Simulation summary

AlYO3 perovskite by AMSET (on r²SCAN's bands) -> photodiode electron mobility μn 13.9 cm²/Vs, hole drift mobility in the photodiode 7.8 cm²/Vs
Mn13Li11O32 in C2/m, no. 12 by r²SCAN+U -> computed energy band gap 0.00 eV
Al4CdO7 in C2/c, no. 15 by DFT (r2SCAN) -> shear modulus G 50 GPa, Young's modulus E 134 GPa
Na8Si7O18 in R-3c, no. 167 by DFT (r2SCAN) -> ρ 3.03 g cm⁻³, energy relative to competing phases 30 meV/atom, E_coh per atom 5.47 eV atom⁻¹
NdRb2As5O15 in Cc, no. 9 by DFT (r2SCAN) (remark: 4f levels left out) -> computed smallest valence-to-conduction band separation at the same k-point 4.04 eV
wurtz-stannite CdAg2GeS4 by r²SCAN+rVV10 -> lattice contribution to the thermal conductivity along a at 300 K (Boltzmann transport, r2SCAN functional) 0.73 W m⁻¹ K⁻¹, component of the lattice thermal conductivity tensor along b at 300 K (DFT-r2SCAN, BTE) 0.43 W m⁻¹ K⁻¹, κph ∥ c (300 K, BTE, r2SCAN) 0.61 W m⁻¹ K⁻¹, r2SCAN BTE mean free path Λ50 at 50% thermal conductivity accumulation at 300 K 12.6 nm, r2SCAN-BTE orientationally averaged lattice thermal conductivity at 300 K in the isotopically pure limit 0.60 W m⁻¹ K⁻¹, four-phonon contribution to the total scattering rate of heat-carrying phonons at 300 K (BTE, r2SCAN) 29.0 %
Zn2LiF5 in C2/c, no. 15, temperature: 300 by Boltzmann equation in r²SCAN -> κl,avg (300 K, phonon BTE, r2SCAN) 1.66 W m⁻¹ K⁻¹, smallest eigenvalue of the κL tensor at 300 K (r2SCAN-BTE) 1.51 W m⁻¹ K⁻¹, ratio of κL in the most conductive direction to that in the least conductive at 300 K (Boltzmann transport, r²SCAN) 1.29, average phonon linewidth-to-frequency ratio at 300 K from the Boltzmann transport equation with r2SCAN 7.72 %, coherence fraction κC/(κP + κC) at 300 K from r2SCAN BTE calculations 33.59 %
InMgBr3 in Pnma, no. 62 by HSE06+D3 -> computed smallest valence-to-conduction band separation at the same k-point 2.81 eV, ρ 4.61 g cm⁻³, energy relative to competing phases 0 meV/atom
SnSb2Te3 in P3m1, no. 156 by r²SCAN+rVV10 -> computed energy band gap 0.00 eV
Sb2OSe2 in C2/m, no. 12 by HSE06+D3 -> formation energy from the elements -0.61 eV atom⁻¹
n = 3 Ruddlesden–Popper Ti3Sr4O10, temperature: 300 by Boltzmann equation in PBEsol -> average lattice thermal conductivity at 300 K from the Boltzmann transport equation (PBEsol) 3.37 W m⁻¹ K⁻¹, lattice thermal conductivity along the least conductive direction at 300 K (BTE, PBEsol) 1.75 W m⁻¹ K⁻¹, κL,max/κL,min at 300 K from the PBEsol phonon BTE 2.40, mean frequency-normalised phonon broadening at 300 K from Boltzmann transport with the PBEsol functional 5.66 %, coherence fraction κC/κL at 300 K (PBEsol, BTE) 36.83 %
Co5Fe11 in Pm-3m, no. 221 by DFT (r2SCAN) -> shear modulus G 106 GPa, Young's modulus E 271 GPa
Sc2NS in P6_3/mmc, no. 194 by DFT (r2SCAN) -> shear modulus G 109 GPa, Young's modulus E 262 GPa
InAl3Te4 in P63mc by G0W0 with spin-orbit coupling -> computed energy band gap 1.99 eV
Ir5Ta in P4/mmm, no. 123 by r²SCAN+rVV10 -> ρ 21.78 g cm⁻³, energy relative to competing phases 49 meV/atom, E_coh per atom 8.17 eV atom⁻¹, N(EF) 0.71 per eV per atom
ZnCdTeSe in R3m, no. 160, temperature: 300, mass of: Zn, mass: 112.4 by Boltzmann equation in r²SCAN+rVV10, with Zn's mass set to 112.4 -> off-diagonal share of the phonon thermal conductivity at 300 K from r2SCAN Boltzmann transport with one atomic species assigned a different mass 1.24 %, Γ_4ph/Γ_total of heat-carrying phonons at 300 K (r2SCAN, BTE, mass of one element changed) 22.5 %, phonon MFP at 50% κL accumulation at 300 K from the r2SCAN BTE with the atomic mass of one element modified 173.5 nm, BTE-calculated LTC along the a axis at 300 K using r2SCAN with one element assigned a different mass 7.01 W m⁻¹ K⁻¹, phonon thermal conductivity along the b axis at T = 300 K from r²SCAN Boltzmann transport calculations with the mass of one atomic species modified 7.01 W m⁻¹ K⁻¹, c-axis lattice thermal conductivity at 300 K from the Boltzmann transport equation in r2SCAN with the atomic mass of one element altered 6.71 W m⁻¹ K⁻¹
ZnInGaTe4 in I-4 by r²SCANh, of the electrons alone, at long wavelengths -> Δn 0.017, index of refraction 2.868
V2AlBa2F11 in P3_2, no. 145 by r²SCAN+U -> V/N 13.9 Å3/atom
ZrNbRh6 in Fm-3m by linear response in r²SCAN -> electron-phonon coupling constant λ (r2SCAN) 0.31
Cr5S8 in C2/m, no. 12 by DFT (r2SCAN) -> ρ 3.80 g cm⁻³, energy relative to competing phases 29 meV/atom, E_coh per atom 4.13 eV atom⁻¹, N(EF) 0.20 per eV per atom
hawleyite (CdS) by DFT (r2SCAN) -> computed energy band gap 1.53 eV [experiment: band gap = 2.53 eV (zincblende, 300 K, direct)]
CuNaSe2 in P2_1/c, no. 14 by r²SCAN+rVV10 -> V/N 20.9 Å3/atom
Sn3In2S7 in P2_1/m, no. 11 by HSE06, with r²SCAN's spin-orbit correction -> computed bandgap of the photodiode absorber 1.01 eV
Al3GaN4 (010) surface in Cm, no. 8 by DFT (r2SCAN) -> E_surf 2.37 J m⁻²
Pd2CuSi4 in R-3m by DFT (r2SCAN) -> magnetic moment 0.00 μB per atom
Bi2ZnSr in I4/mmm, no. 139, gap: HSE06 by r²SCAN, with independent particles -> layer thickness d (OD = 3, λ = 193 nm) 61 nm, optical constant n of the film at a wavelength of 193 nm 0.81, k (film, λ = 193 nm) 1.88
Co3NiAgO8 in C2/m, no. 12 by r²SCAN+U -> bulk modulus 95 GPa
AuNd3O in Cmcm, no. 63 by DFT (r2SCAN) (remark: 4f moments left out) -> magnetic moment 0.00 μB per atom
Cd5Te4S in I-4, no. 82 by DFT (r2SCAN) -> formation energy from the elements -0.60 eV atom⁻¹
CoTmSi2 in Cmcm, no. 63 by r²SCAN, from the Fermi surface -> average plasma frequency ωp 4.85 eV
Ho2HgPb3 in Cmmm, (151) surface by DFT (r2SCAN) -> E_surf 0.70 J m⁻²
catangasite (TaGa3Ca3Si2O14) by Boltzmann equation in r²SCAN -> average phonon linewidth-to-frequency ratio at 300 K from the Boltzmann transport equation with r2SCAN 13.91 %